Ba5As2 [C2/c] by r2SCAN+rVV10 => worst-axis resistivity scaling figure of merit ρ0 × λ 152 ×10⁻¹⁶ Ω m², current spin polarisation P 98 %
La3Mg3Ir2Pt [P-62m] by r2SCAN => worst-axis resistivity scaling figure of merit ρ0 × λ 43.9 ×10⁻¹⁶ Ω m²
YSc2Zr [C2/m] by r2SCAN => worst-axis resistivity scaling figure of merit ρ0 × λ 42.4 ×10⁻¹⁶ Ω m²
CrPN3 [Amm2] by r2SCAN => worst-axis resistivity scaling figure of merit ρ0 × λ 131 ×10⁻¹⁶ Ω m²
Sc4Al3Sn [Pmm2] by r2SCAN => worst-axis resistivity scaling figure of merit ρ0 × λ 27.5 ×10⁻¹⁶ Ω m²
BaNiPdGa [R3m] by r2SCAN => worst-axis resistivity scaling figure of merit ρ0 × λ 52.6 ×10⁻¹⁶ Ω m²
Ta5Nb2Co6 [R-3m] by r2SCAN => worst-axis resistivity scaling figure of merit ρ0 × λ 21.8 ×10⁻¹⁶ Ω m²
Ti6CoAs2 [P-62m] by r2SCAN => worst-axis resistivity scaling figure of merit ρ0 × λ 66.4 ×10⁻¹⁶ Ω m²
MgIr2In2 [Immm] by r2SCAN => worst-axis resistivity scaling figure of merit ρ0 × λ 22.7 ×10⁻¹⁶ Ω m²
V6W5Ru [Immm] by r2SCAN => worst-axis resistivity scaling figure of merit ρ0 × λ 9.51 ×10⁻¹⁶ Ω m²
Ac3SiSe2 [Immm] by r2SCAN+rVV10 => worst-axis resistivity scaling figure of merit ρ0 × λ 33.5 ×10⁻¹⁶ Ω m²
D019 titanium trialuminide by r2SCAN => worst-axis resistivity scaling figure of merit ρ0 × λ 12.9 ×10⁻¹⁶ Ω m²
Bi5Ga2O12 [C2/m] by r2SCAN => worst-axis resistivity scaling figure of merit ρ0 × λ 165 ×10⁻¹⁶ Ω m², current spin polarisation P -83 %
trigonal iridium ditelluride by r2SCAN+rVV10 => worst-axis resistivity scaling figure of merit ρ0 × λ 20.8 ×10⁻¹⁶ Ω m²
rubidium [I4_1/amd] by r2SCAN => worst-axis resistivity scaling figure of merit ρ0 × λ 28.9 ×10⁻¹⁶ Ω m²
Sc4Zn3Sn [R-3m] by r2SCAN => worst-axis resistivity scaling figure of merit ρ0 × λ 32.8 ×10⁻¹⁶ Ω m²
Y8NiSn2 [C2/m] by r2SCAN => worst-axis resistivity scaling figure of merit ρ0 × λ 53.3 ×10⁻¹⁶ Ω m²
Zr2Rh2In3 [C2/m] by r2SCAN => worst-axis resistivity scaling figure of merit ρ0 × λ 33.8 ×10⁻¹⁶ Ω m²
LaCoGa2 [Cmcm] by r2SCAN => worst-axis resistivity scaling figure of merit ρ0 × λ 17.4 ×10⁻¹⁶ Ω m²
Sr2Au2Ga3 [C2/m] by r2SCAN => worst-axis resistivity scaling figure of merit ρ0 × λ 58.8 ×10⁻¹⁶ Ω m²
pentamagnesium digallide [C2/c] by r2SCAN => worst-axis resistivity scaling figure of merit ρ0 × λ 31.4 ×10⁻¹⁶ Ω m²
CaYCo2Si4 [Amm2] by r2SCAN => worst-axis resistivity scaling figure of merit ρ0 × λ 34.3 ×10⁻¹⁶ Ω m²
UFeSi [Pnma] by r2SCAN => worst-axis resistivity scaling figure of merit ρ0 × λ 23.1 ×10⁻¹⁶ Ω m², current spin polarisation P -63 %
LiRu2O4 [Pnma] by r2SCAN => worst-axis resistivity scaling figure of merit ρ0 × λ 312 ×10⁻¹⁶ Ω m²